Relaxed structures from a DFT study of interstitial C near the interface of Al2O3 on 4H-SiC(0001)

They can include metastable forms and reference structures, such as a clean host or a free molecule. Learned potentials proposed many of the starting structures, and made any amorphous part.

A periodic cell (Al50C76H4O81Si75, charge -2), relaxed in r2SCAN:
286
Lattice="11.0974 0 0 -0.4268 11.0892 0 0.2194 0.2714 24.2736" pbc="T T T"
C 8.169 0.784 0.115
C 10.314 3.061 0.218
C 7.303 3.733 0.217
C 4.271 4.423 0.179
C 6.478 6.641 0.228
C 0.441 8.186 0.211
C 8.684 8.898 0.25
C 5.589 9.614 0.16
C 0.05 0.079 0.272
C 5.164 1.501 0.313
C 3.425 7.493 0.262
C 2.58 10.458 0.268
C 2.201 2.318 0.38
C 1.284 5.214 0.368
C 9.453 5.966 0.431
Si 6.476 0.248 0.808
Si 8.596 2.504 0.798
Si 4.73 6.178 0.785
Si 6.893 8.389 0.793
Si 0.446 1.82 0.893
Si 5.595 3.254 0.852
Si 7.724 5.437 0.916
Si 1.703 6.987 0.878
Si 3.922 9.194 0.895
Si 0.865 9.892 0.882
Si 8.997 10.668 0.857
Si 3.48 1.048 0.986
Si 2.625 4.034 1.015
Si 9.919 7.686 1.007
Si 10.698 4.723 1.06
C 6.46 0.283 2.721
C 8.586 2.505 2.723
C 4.728 6.212 2.716
C 1.739 6.907 2.747
C 6.908 8.424 2.706
C 3.883 9.201 2.74
C 0.911 9.928 2.738
C 9.013 10.653 2.746
C 3.462 1.038 2.827
C 0.476 1.789 2.779
C 5.592 3.253 2.753
C 2.611 3.995 2.848
C 7.727 5.457 2.795
C 10.704 4.717 2.88
C 9.889 7.696 2.852
Si 1.739 0.528 3.414
Si 9.855 1.284 3.394
Si 6.881 2.009 3.366
Si 3.899 2.761 3.441
Si 8.989 4.216 3.437
Si 6.009 4.984 3.398
Si 3.037 5.741 3.446
Si 8.17 7.195 3.417
Si 5.169 7.944 3.38
Si 10.317 9.434 3.44
Si 7.308 10.147 3.376
Si 4.329 10.875 3.406
Si 0.899 3.493 3.464
Si 0.069 6.461 3.484
Si 2.16 8.607 3.474
C 2.866 8.25 5.174
C 1.41 8.638 5.178
C 1.726 0.57 5.312
C 9.845 1.298 5.3
C 6.875 2.013 5.277
C 3.903 2.709 5.321
C 0.895 3.479 5.338
C 8.983 4.208 5.322
C 6.021 4.968 5.293
C 3.051 5.6 5.315
C 0.037 6.356 5.34
C 8.221 7.177 5.307
C 5.356 7.888 5.278
C 10.133 9.481 5.317
C 7.264 10.162 5.283
C 4.332 10.89 5.303
Si 6.438 0.302 5.912
Si 3.454 0.995 5.924
Si 0.459 1.782 5.937
Si 8.561 2.509 5.927
Si 5.603 3.248 5.913
Si 2.621 3.939 5.933
Si 10.697 4.693 5.941
Si 7.73 5.471 5.918
Si 4.733 6.215 5.906
Si 1.78 6.945 5.898
Si 9.931 7.691 5.912
Si 6.97 8.408 5.923
Si 8.929 10.683 5.927
Si 4.126 9.134 5.954
Si 0.708 9.998 5.967
C 6.449 0.3 7.812
C 3.463 1.039 7.814
C 0.471 1.779 7.833
C 8.569 2.518 7.827
C 5.611 3.264 7.811
C 2.616 3.984 7.829
C 10.716 4.725 7.834
C 7.742 5.486 7.811
C 4.756 6.221 7.813
C 1.772 6.958 7.812
C 9.882 7.708 7.806
C 6.899 8.437 7.826
C 3.931 9.188 7.849
C 0.892 9.937 7.85
C 8.994 10.672 7.827
Si 5.174 1.537 8.425
Si 2.188 2.269 8.447
Si 10.282 3.005 8.445
Si 4.325 4.497 8.428
Si 1.338 5.234 8.434
Si 9.451 5.991 8.437
Si 3.472 7.453 8.423
Si 0.492 8.182 8.422
Si 8.597 8.932 8.445
Si 2.616 10.411 8.439
Si 8.136 0.795 8.453
Si 7.312 3.78 8.451
Si 6.466 6.709 8.451
Si 5.622 9.667 8.483
Si 10.712 11.148 8.461
C 5.177 1.554 10.307
C 10.271 2.992 10.335
C 4.33 4.491 10.336
C 9.463 6.006 10.321
C 3.464 7.447 10.35
C 0.492 8.17 10.346
C 8.585 8.941 10.334
C 10.72 11.13 10.348
C 8.117 0.789 10.355
C 2.197 2.28 10.367
C 7.323 3.8 10.377
C 1.335 5.212 10.358
C 6.473 6.704 10.354
C 5.602 9.66 10.398
C 2.615 10.425 10.363
Si 0.475 1.771 10.919
Si 8.555 2.51 10.901
Si 5.621 3.273 10.919
Si 2.626 4.008 10.938
Si 10.7 4.736 10.942
Si 4.764 6.223 10.942
Si 0.909 9.888 10.95
Si 8.995 10.66 10.921
Si 6.408 0.303 10.994
Si 3.487 1.066 10.958
Si 7.795 5.541 11.034
Si 1.76 6.926 10.954
Si 9.872 7.727 10.961
Si 6.886 8.421 11.01
Si 3.881 9.165 10.957
H 0.509 1.732 12.397
H 4.724 6.188 12.438
O 10.603 4.681 12.532
O 6.182 0.372 12.634
O 3.631 1.162 12.646
O 8.429 2.455 12.571
O 5.61 3.206 12.6
O 2.775 4.026 12.63
O 1.84 6.876 12.632
O 9.759 7.899 12.627
O 6.924 8.273 12.614
O 3.748 9.259 12.623
O 0.887 9.7 12.607
O 9.06 10.739 12.563
O 8.032 5.68 12.68
Al 4.241 10.84 13.476
Al 4.017 2.921 13.551
Al 9.339 4.145 13.637
Al 8.136 7.427 13.562
Al 9.559 1.072 13.748
Al 6.9 2.368 13.748
Al 2.017 8.504 13.662
Al 10.164 9.454 13.686
Al 2.549 5.447 13.909
O 10.311 2.651 14.136
O 10.473 11.145 14.418
O 7.96 1.043 14.617
O 5.131 1.97 14.644
O 7.728 3.78 14.6
O 8.708 8.913 14.627
O 2.717 10.163 14.607
O 3.931 4.416 14.728
O 2.877 7.106 14.73
O 0.475 8.789 14.78
O 2.022 1.695 14.887
Al 1.088 11.064 14.866
Al 0.697 2.825 15.042
O 1.264 4.574 14.955
O 9.757 5.256 15.044
O 5.151 10.473 15.14
O 7.614 6.831 15.242
Al 7.939 5.148 15.728
Al 6.68 11.195 15.784
Al 0.133 5.512 15.97
Al 3.821 9.629 16.068
Al 4.73 1.397 16.249
Al 8.139 8.393 16.224
Al 4.433 4.414 16.414
Al 2.835 7.18 16.486
O 10.948 2.414 16.624
O 0.968 6.91 16.623
Al 0.364 8.637 16.606
O 0.579 10.69 16.617
O 6.22 4.4 16.765
O 4.528 8.012 16.827
O 6.389 1.397 16.897
O 2.312 8.9 16.857
O 7.358 10.022 16.898
O 3.467 11.137 17.027
O 4.043 2.795 17.138
O 9.694 8.467 17.158
O 8.883 5.083 17.315
O 3.244 5.551 17.267
Al 0.223 0.965 17.551
O 0.34 4.723 17.63
Al 6.834 2.963 17.701
Al 10.029 3.589 17.744
O 7.276 7.451 17.717
Al 1.913 10.462 17.856
O 8.517 2.649 18.083
Al 5.614 7.783 18.221
O 1.837 1.123 18.36
Al 1.87 5.186 18.416
Al 8.633 6.49 18.365
O 9.638 11.243 18.517
Al 3.273 2.131 18.583
O 0.577 9.071 18.61
Al 7.115 10.316 18.685
O 5.529 9.494 18.881
Al 9.896 9.084 18.992
O 10.628 2.627 19.214
O 2.37 3.574 19.199
Al 9.135 1.474 19.39
O 6.145 3.472 19.362
O 9.821 7.239 19.424
O 2.672 10.034 19.365
O 7.364 0.819 19.535
O 4.595 1.197 19.472
O 5.345 6.471 19.532
O 8.172 9.288 19.602
O 1.685 6.447 19.684
Al 4.297 10.475 19.681
O 8.121 5.514 19.761
Al 1.774 8.428 19.835
Al 6.459 5.129 19.959
Al 1 2.847 20.106
Al 5.898 2.064 20.469
O 3.391 8.153 20.576
Al 9.428 6.282 20.93
O 10.198 9.735 20.887
O 1.512 1.374 21.015
Al 4.41 6.915 21.105
O 9.607 1.184 21.18
O 0.659 4.186 21.174
Al 1.498 5.808 21.436
Al 8.533 9.19 21.407
O 4.524 10.332 21.436
Al 11.142 0.275 21.472
O 1.356 9.067 21.523
O 4.408 2.565 21.597
O 3.413 5.47 21.597
O 11.018 6.837 21.735
O 8.283 7.399 21.71
O 7.197 2.345 21.785
O 6.445 5.154 21.788
O 5.743 7.893 21.849
O 7.286 10.371 21.947
O 9.243 4.688 22.009
Al 3.021 9.337 22.046
Al 2.963 1.446 22.126
Al 8.266 0.953 22.387
Al 7.651 3.959 22.534
Al 5.774 9.611 22.486
Al 3.922 4.068 22.635
Al 6.888 6.794 22.584
Al 0.018 8.485 22.575
Al 10.837 4.192 22.743
O 2.735 10.961 23.003
O 0.359 0.407 23.117
O 3.515 8.002 23.087
O 9.397 9.149 23.095
O 2.588 2.819 23.17
O 1.227 5.239 23.208
H 5.357 1.763 23.493
H 9.72 6.289 23.617

A periodic cell (Al50C76H4O81Si75, charge -2), relaxed in r2SCAN:
286
Lattice="11.0974 0 0 -0.4268 11.0892 0 0.2194 0.2714 24.2736" pbc="T T T"
C 8.175 0.786 0.116
C 10.322 3.063 0.224
C 7.311 3.729 0.216
C 4.276 4.428 0.183
C 6.483 6.638 0.23
C 0.426 8.172 0.183
C 8.679 8.892 0.245
C 5.602 9.616 0.167
C 2.612 10.482 0.181
C 0.047 0.068 0.284
C 5.167 1.511 0.307
C 3.428 7.506 0.267
C 2.206 2.324 0.38
C 1.289 5.225 0.383
C 9.454 5.96 0.43
Si 6.477 0.26 0.806
Si 8.606 2.502 0.805
Si 4.734 6.179 0.778
Si 6.896 8.384 0.798
Si 0.935 9.888 0.768
Si 0.455 1.813 0.893
Si 5.603 3.255 0.853
Si 7.727 5.428 0.914
Si 1.699 7.01 0.873
Si 3.938 9.202 0.899
Si 8.985 10.656 0.862
Si 3.48 1.056 0.992
Si 2.629 4.038 1.014
Si 9.908 7.687 0.998
Si 10.702 4.726 1.067
C 1.43 9.999 2.469
C 6.434 0.302 2.721
C 8.603 2.495 2.736
C 4.731 6.206 2.714
C 6.921 8.403 2.72
C 8.896 10.648 2.737
C 3.505 1.108 2.833
C 0.479 1.779 2.767
C 5.612 3.27 2.754
C 7.715 5.431 2.794
C 1.742 6.963 2.77
C 9.818 7.647 2.841
C 4.015 9.169 2.768
C 2.613 4.016 2.855
C 10.714 4.735 2.894
Si 1.754 0.526 3.419
Si 9.873 1.241 3.404
Si 6.888 2.017 3.368
Si 3.928 2.791 3.444
Si 8.995 4.208 3.439
Si 6.009 4.975 3.395
Si 3.031 5.752 3.421
Si 8.135 7.146 3.417
Si 5.223 7.921 3.366
Si 2.287 8.684 3.357
Si 7.239 10.157 3.378
Si 4.324 10.914 3.41
Si 0.9 3.484 3.461
Si 0.05 6.495 3.477
Si 9.965 9.356 3.573
C 0.464 9.938 3.617
C 1.805 0.635 5.334
C 9.861 1.266 5.313
C 6.873 2.018 5.286
C 3.909 2.783 5.33
C 0.896 3.507 5.34
C 8.998 4.228 5.33
C 6.007 4.978 5.299
C 3.033 5.727 5.315
C 8.123 7.163 5.316
C 5.181 7.927 5.282
C 2.25 8.65 5.271
C 7.247 10.156 5.291
C 4.306 10.904 5.31
C 0.04 6.479 5.356
C 10.07 9.367 5.453
Si 0.831 9.904 5.526
Si 6.423 0.296 5.923
Si 0.489 1.765 5.94
Si 8.578 2.499 5.932
Si 5.605 3.26 5.929
Si 2.612 4 5.937
Si 10.714 4.739 5.948
Si 7.708 5.458 5.937
Si 4.739 6.219 5.928
Si 1.766 6.979 5.937
Si 6.864 8.423 5.929
Si 3.894 9.167 5.926
Si 3.464 1.056 5.951
Si 9.807 7.666 5.998
Si 8.931 10.653 5.986
C 6.432 0.295 7.822
C 3.465 1.042 7.837
C 0.468 1.769 7.833
C 8.562 2.512 7.833
C 5.604 3.261 7.825
C 2.606 3.996 7.832
C 10.707 4.726 7.84
C 7.724 5.473 7.828
C 4.74 6.216 7.827
C 1.752 6.948 7.831
C 6.861 8.429 7.829
C 3.885 9.171 7.831
C 0.887 9.892 7.768
C 9.843 7.674 7.864
C 8.97 10.667 7.862
Si 5.163 1.531 8.445
Si 2.181 2.264 8.448
Si 10.279 2.989 8.445
Si 4.317 4.489 8.445
Si 0.47 8.202 8.43
Si 2.562 10.396 8.419
Si 10.731 11.102 8.412
Si 8.122 0.79 8.47
Si 7.302 3.768 8.467
Si 1.322 5.225 8.457
Si 9.43 5.968 8.475
Si 6.45 6.701 8.469
Si 3.453 7.45 8.453
Si 8.566 8.925 8.463
Si 5.582 9.659 8.472
C 5.168 1.548 10.322
C 10.261 2.981 10.336
C 4.318 4.482 10.35
C 9.445 5.985 10.348
C 8.56 8.93 10.347
C 10.715 11.11 10.323
C 8.102 0.782 10.37
C 2.186 2.275 10.37
C 7.311 3.79 10.391
C 1.32 5.2 10.373
C 6.457 6.695 10.367
C 3.446 7.438 10.363
C 0.473 8.157 10.356
C 5.576 9.651 10.392
C 2.598 10.418 10.361
Si 0.463 1.749 10.906
Si 8.545 2.501 10.911
Si 5.61 3.262 10.934
Si 0.895 9.879 10.947
Si 8.991 10.653 10.915
Si 6.393 0.293 11
Si 3.474 1.055 10.96
Si 2.612 3.996 10.95
Si 10.687 4.718 10.958
Si 4.749 6.214 10.957
Si 1.739 6.917 10.966
Si 9.854 7.715 10.969
Si 6.863 8.417 11.02
Si 3.859 9.164 10.96
Si 7.777 5.529 11.054
H 0.49 1.705 12.385
O 10.594 4.661 12.547
H 4.707 6.183 12.452
O 6.171 0.351 12.639
O 3.619 1.151 12.649
O 8.428 2.454 12.581
O 5.6 3.195 12.614
O 2.764 4.013 12.64
O 1.828 6.866 12.641
O 9.745 7.889 12.633
O 6.901 8.272 12.624
O 3.729 9.248 12.626
O 0.875 9.692 12.609
O 9.07 10.734 12.559
O 8.008 5.679 12.696
Al 4.233 10.829 13.483
Al 4.002 2.9 13.562
Al 8.121 7.426 13.567
Al 9.335 4.121 13.653
Al 2.014 8.496 13.662
Al 10.165 9.445 13.685
Al 9.56 1.057 13.752
Al 6.894 2.359 13.757
Al 2.546 5.436 13.916
O 10.311 2.634 14.149
O 10.472 11.134 14.426
O 7.957 1.031 14.615
O 5.122 1.949 14.649
O 7.724 3.767 14.611
O 8.704 8.912 14.627
O 2.717 10.156 14.613
O 3.926 4.4 14.734
O 2.879 7.095 14.731
O 0.476 8.776 14.78
O 2.025 1.689 14.885
Al 1.09 11.058 14.865
Al 0.699 2.817 15.049
O 1.261 4.565 14.961
O 9.753 5.242 15.052
O 5.154 10.452 15.142
O 7.616 6.827 15.249
Al 7.935 5.142 15.73
Al 6.68 11.182 15.783
Al 0.131 5.505 15.973
Al 3.826 9.615 16.071
Al 8.147 8.39 16.227
Al 4.729 1.387 16.258
Al 4.43 4.403 16.419
Al 2.837 7.168 16.487
O 10.959 2.405 16.634
O 0.97 6.901 16.625
Al 0.371 8.629 16.604
O 0.588 10.678 16.617
O 6.217 4.392 16.764
O 4.531 7.995 16.824
O 6.39 1.387 16.896
O 2.317 8.888 16.86
O 7.372 10.018 16.897
O 3.475 11.121 17.034
O 4.04 2.785 17.144
O 9.703 8.466 17.157
O 8.876 5.07 17.318
O 3.243 5.541 17.27
Al 0.231 0.951 17.548
O 0.335 4.72 17.633
Al 6.84 2.954 17.694
Al 10.029 3.58 17.747
O 7.285 7.447 17.719
Al 1.919 10.45 17.861
O 8.521 2.631 18.072
Al 5.62 7.772 18.214
O 1.841 1.111 18.362
Al 1.866 5.183 18.417
Al 8.633 6.477 18.366
O 9.65 11.24 18.524
Al 3.268 2.128 18.59
O 0.586 9.066 18.615
Al 7.126 10.308 18.682
O 5.539 9.487 18.857
Al 9.905 9.069 18.992
O 10.617 2.639 19.229
O 2.362 3.57 19.201
Al 9.14 1.468 19.392
O 6.157 3.462 19.356
O 9.824 7.228 19.418
O 2.685 10.026 19.368
O 7.367 0.81 19.533
O 4.594 1.197 19.477
O 5.356 6.459 19.526
O 8.183 9.286 19.604
O 1.688 6.443 19.684
Al 4.315 10.473 19.661
O 8.128 5.501 19.762
Al 1.784 8.419 19.837
Al 6.468 5.116 19.958
Al 0.992 2.855 20.116
Al 5.909 2.059 20.465
O 3.401 8.138 20.57
Al 9.433 6.271 20.926
O 10.212 9.713 20.9
O 1.512 1.383 21.019
Al 4.426 6.905 21.093
O 9.614 1.169 21.179
O 0.668 4.191 21.189
Al 1.505 5.813 21.442
Al 8.536 9.181 21.408
O 4.577 10.3 21.399
Al 11.151 0.266 21.471
O 1.375 9.062 21.525
O 4.422 2.593 21.582
O 3.418 5.477 21.603
O 11.019 6.831 21.722
O 8.286 7.388 21.704
O 7.207 2.337 21.78
O 6.45 5.141 21.788
O 5.751 7.876 21.855
O 9.248 4.683 22.01
Al 3.051 9.345 22.019
O 7.299 10.363 21.953
Al 2.988 1.478 22.099
Al 8.275 0.945 22.389
Al 7.66 3.947 22.535
Al 5.788 9.6 22.488
Al 3.936 4.078 22.637
Al 6.897 6.78 22.584
Al 0.011 8.483 22.552
Al 10.842 4.203 22.753
O 2.834 11 22.922
O 0.35 0.371 23.12
O 3.527 8.031 23.098
O 9.385 9.137 23.095
O 2.601 2.83 23.168
O 1.23 5.258 23.221
H 5.368 1.778 23.487
H 9.719 6.272 23.616

A periodic cell (Al50C76H4O81Si75, charge -1, net moment 1 μB), relaxed in r2SCAN:
286
Lattice="11.0974 0 0 -0.4268 11.0892 0 0.2194 0.2714 24.2736" pbc="T T T"
C 8.151 0.804 0.116
C 0.014 0.125 0.223
C 10.3 3.09 0.228
C 7.292 3.746 0.215
C 4.265 4.432 0.174
C 6.473 6.654 0.221
C 3.422 7.5 0.234
C 0.426 8.195 0.173
C 8.674 8.918 0.248
C 5.583 9.627 0.152
C 2.566 10.468 0.241
C 5.15 1.511 0.309
C 2.191 2.332 0.375
C 1.276 5.226 0.356
C 9.444 5.982 0.426
Si 6.462 0.262 0.804
Si 8.585 2.524 0.798
Si 5.587 3.262 0.846
Si 4.728 6.182 0.766
Si 1.699 6.997 0.83
Si 6.886 8.401 0.785
Si 0.815 9.932 0.778
Si 8.977 10.694 0.849
Si 0.431 1.849 0.887
Si 7.718 5.449 0.907
Si 3.923 9.194 0.861
Si 3.466 1.058 0.974
Si 2.619 4.049 1.005
Si 9.91 7.702 0.986
Si 10.691 4.749 1.06
C 0.806 10.01 2.606
C 6.431 0.286 2.727
C 8.576 2.528 2.729
C 4.734 6.211 2.709
C 1.763 6.958 2.721
C 6.902 8.435 2.706
C 3.882 9.177 2.719
C 8.983 10.681 2.744
C 3.45 1.037 2.821
C 0.462 1.827 2.774
C 5.585 3.258 2.752
C 2.607 4.013 2.847
C 7.725 5.471 2.792
C 9.884 7.713 2.841
C 10.713 4.767 2.891
Si 2.078 8.78 3.203
Si 1.721 0.557 3.396
Si 9.845 1.31 3.391
Si 6.869 2.014 3.367
Si 3.896 2.764 3.435
Si 8.995 4.242 3.436
Si 6.014 4.983 3.393
Si 3.042 5.754 3.416
Si 8.167 7.205 3.408
Si 5.177 7.936 3.354
Si 10.281 9.459 3.396
Si 7.289 10.163 3.373
Si 4.294 10.861 3.42
Si 0.893 3.524 3.462
Si 0.095 6.519 3.475
C 1.774 9.06 4.866
C 1.688 0.662 5.295
C 9.837 1.318 5.298
C 6.87 2.011 5.281
C 3.908 2.709 5.32
C 0.898 3.539 5.341
C 9.012 4.245 5.326
C 6.042 4.962 5.294
C 3.098 5.608 5.313
C 8.214 7.193 5.304
C 5.302 7.887 5.269
C 10.169 9.493 5.294
C 7.266 10.161 5.281
C 4.304 10.843 5.319
C 0.108 6.484 5.361
C 2.609 8.273 5.667
Si 6.433 0.29 5.921
Si 3.436 0.991 5.919
Si 0.437 1.839 5.941
Si 8.564 2.526 5.93
Si 5.607 3.242 5.922
Si 2.636 3.932 5.943
Si 7.743 5.48 5.928
Si 4.78 6.191 5.924
Si 9.909 7.732 5.924
Si 6.947 8.417 5.923
Si 0.746 10.056 5.863
Si 8.939 10.693 5.923
Si 10.721 4.757 5.956
Si 4.111 9.11 6.039
Si 1.829 6.747 6.07
C 6.456 0.288 7.819
C 3.467 1.018 7.811
C 0.475 1.774 7.831
C 8.572 2.516 7.826
C 5.615 3.254 7.817
C 2.624 3.967 7.841
C 10.723 4.723 7.848
C 7.747 5.48 7.818
C 4.766 6.207 7.827
C 9.886 7.702 7.811
C 6.902 8.428 7.828
C 0.923 9.886 7.77
C 9.004 10.661 7.816
C 1.774 6.868 7.935
C 3.97 9.163 7.92
Si 5.179 1.523 8.432
Si 0.498 8.155 8.443
Si 2.631 10.386 8.44
Si 10.733 11.118 8.427
Si 8.146 0.789 8.452
Si 2.197 2.247 8.454
Si 10.282 2.994 8.452
Si 7.315 3.771 8.463
Si 4.333 4.478 8.451
Si 1.333 5.17 8.518
Si 9.453 5.981 8.454
Si 6.476 6.701 8.47
Si 3.491 7.425 8.495
Si 8.601 8.925 8.45
Si 5.647 9.661 8.522
C 5.184 1.537 10.311
C 10.277 2.975 10.339
C 9.47 5.991 10.332
C 8.592 8.927 10.334
C 10.74 11.1 10.319
C 8.131 0.777 10.352
C 2.206 2.258 10.369
C 7.327 3.788 10.385
C 4.333 4.474 10.353
C 1.335 5.171 10.413
C 6.48 6.694 10.366
C 3.478 7.425 10.396
C 0.501 8.151 10.352
C 5.621 9.653 10.425
C 2.621 10.402 10.361
Si 0.482 1.744 10.91
Si 8.561 2.496 10.909
Si 5.625 3.255 10.935
Si 9.011 10.646 10.914
Si 6.424 0.298 11.008
Si 3.494 1.044 10.963
Si 2.632 3.977 10.969
Si 10.697 4.712 10.97
Si 7.799 5.529 11.048
Si 4.78 6.2 10.976
Si 1.765 6.901 10.981
Si 9.877 7.713 10.971
Si 6.897 8.411 11.029
Si 3.896 9.155 10.979
Si 0.921 9.868 10.956
H 0.509 1.688 12.386
H 4.755 6.156 12.469
O 6.202 0.39 12.646
O 3.634 1.138 12.644
O 8.433 2.438 12.573
O 5.606 3.186 12.611
O 10.583 4.663 12.553
O 9.767 7.884 12.63
O 6.933 8.264 12.628
O 3.766 9.263 12.635
O 0.896 9.68 12.608
O 9.084 10.729 12.553
O 2.78 3.998 12.652
O 8.024 5.675 12.688
O 1.838 6.862 12.652
Al 4.256 10.844 13.495
Al 4.009 2.896 13.574
Al 8.142 7.412 13.575
Al 6.901 2.331 13.743
Al 9.334 4.111 13.661
Al 2.018 8.491 13.684
Al 10.18 9.434 13.696
Al 9.573 1.047 13.755
Al 2.559 5.434 13.93
O 10.323 2.626 14.133
O 10.495 11.127 14.413
O 7.974 1.02 14.619
O 5.121 1.925 14.643
O 7.725 3.754 14.605
O 8.716 8.902 14.629
O 2.719 10.157 14.615
O 3.939 4.4 14.739
O 2.89 7.097 14.738
O 0.479 8.755 14.784
O 2.041 1.707 14.874
Al 1.107 11.078 14.871
Al 0.705 2.824 15.043
O 1.267 4.572 14.959
O 9.754 5.227 15.059
O 5.166 10.444 15.139
O 7.622 6.818 15.249
Al 7.927 5.129 15.735
Al 6.686 11.181 15.787
Al 0.134 5.508 15.973
Al 3.832 9.617 16.072
Al 8.144 8.384 16.227
Al 4.733 1.392 16.264
Al 4.44 4.413 16.424
Al 2.845 7.174 16.494
O 10.956 2.407 16.618
O 0.979 6.898 16.636
Al 0.373 8.627 16.611
O 0.591 10.69 16.613
O 6.229 4.396 16.76
O 4.535 8.003 16.829
O 6.395 1.389 16.893
O 2.319 8.894 16.865
O 7.367 10.014 16.903
O 3.48 11.124 17.031
O 4.053 2.794 17.144
O 9.7 8.462 17.154
O 8.875 5.07 17.322
O 3.252 5.547 17.272
Al 0.23 0.963 17.55
O 0.336 4.718 17.63
Al 6.839 2.955 17.694
Al 10.029 3.582 17.734
O 7.28 7.449 17.721
Al 1.921 10.465 17.854
O 8.521 2.633 18.064
Al 5.617 7.778 18.222
O 1.845 1.128 18.35
Al 1.866 5.192 18.408
Al 8.631 6.48 18.364
O 9.652 11.233 18.521
Al 3.273 2.141 18.588
O 0.577 9.068 18.606
Al 7.111 10.313 18.684
O 5.529 9.491 18.88
Al 9.895 9.077 18.979
O 10.627 2.622 19.203
O 2.368 3.582 19.199
Al 9.131 1.469 19.372
O 6.153 3.468 19.355
O 9.816 7.238 19.421
O 2.664 10.046 19.372
O 7.353 0.82 19.528
O 4.593 1.201 19.471
O 5.346 6.465 19.528
O 8.178 9.299 19.606
O 1.683 6.45 19.681
Al 4.295 10.479 19.668
O 8.118 5.513 19.767
Al 1.779 8.423 19.82
Al 6.457 5.124 19.954
Al 0.995 2.855 20.094
Al 5.907 2.058 20.456
O 3.404 8.159 20.551
Al 9.421 6.279 20.924
O 10.206 9.72 20.91
O 1.514 1.379 20.997
O 9.588 1.181 21.149
Al 4.412 6.917 21.092
O 0.65 4.185 21.171
Al 11.13 0.289 21.436
Al 1.491 5.807 21.426
Al 8.525 9.195 21.404
O 4.525 10.341 21.427
O 1.362 9.049 21.511
O 4.409 2.577 21.587
O 3.407 5.48 21.597
O 11.008 6.827 21.728
O 8.288 7.404 21.714
O 7.191 2.348 21.785
O 6.437 5.157 21.787
O 5.748 7.899 21.839
O 7.283 10.378 21.948
O 9.234 4.688 22.012
Al 3.024 9.344 22.013
Al 2.967 1.462 22.099
Al 8.267 0.961 22.377
Al 7.642 3.962 22.529
Al -0.005 8.487 22.528
Al 5.77 9.617 22.472
Al 3.923 4.075 22.622
Al 6.887 6.797 22.573
Al 10.828 4.194 22.737
O 2.72 10.972 22.977
O 0.258 0.534 23.082
O 3.528 8.017 23.064
O 9.383 9.169 23.1
O 2.593 2.821 23.168
O 1.22 5.233 23.203
H 5.35 1.774 23.489
H 9.716 6.293 23.611
